First-principles data

| formula | case | theory | remark | result |
|---|---|---|---|---|
| reaction Ti(cyclo[CCHCHCHCHCH])* → Ti* + cyclo[CCHCHCHCHCH]* on Si-terminated C54-TiSi2(111) | - | optB88-vdW//rev-vdW-DF2 | the same calculation in rev-vdW-DF2 missed its lab check; only an estimate, as no saddle converged | activation barrier from the adsorbed reactant 0.96 eV |
| H/Ge(001)-(2×1), H-covered everywhere but the reaction site | reaction SiH2Cl2(g) → SiH2Cl* + Cl* (dissociative adsorption; SiH2Cl goes to the Ge atom and Cl to the Sn atom) at the two atoms of one dimer (bare Ge and bare Sn), 2.56 nm² slab cell | transition-state theory on RPBE//r2SCAN+rVV10 | r2SCAN+rVV10 missed its lab check on barriers; a barrierless path may exist | log10 of the rate of crossing the barrier in s⁻¹ (from the gas at 1 Torr, per free site, 300 °C) -6.2; log10 of the rate of crossing the barrier in s⁻¹ (from the gas at 1 Torr, per free site, 400 °C) -5.1; log10 of the rate of crossing the barrier in s⁻¹ (from the gas at 1 Torr, per free site, 500 °C) -4.2 |
| the gas-phase ion-pair formation e⁻ + SbOBr → SbO⁺ + Br⁻ + e⁻ | - | ωB97M-V//ωB97X-D3(BJ) | not checked against measurements | thermochemical threshold energy at 0 K 7.66 eV |
| 4H-silicon carbide | B-on-C substitution, 4H polytype, charge +1, spin 1, on the quasi-cubic site of C, about Cs symmetry, nucleus: Si with 3 C at 1.87 to 1.88 Å and 1 B at 2.01 Å, 2.01 Å from the atom with the most spin | HSE06 | the ground state is unsure | net spin on the atom (in its Voronoi cell) 0.086 electrons; net p spin on the atom (in its PAW sphere) 0.045 electrons; net d spin on the atom (in its PAW sphere) 0.019 electrons |